Calculations on the (110) surface plane of Co3Pt4Cu in P4/mmm, #123 (3.8 Å film) with r²SCAN yield an E_vac − EF of 5.17 eV.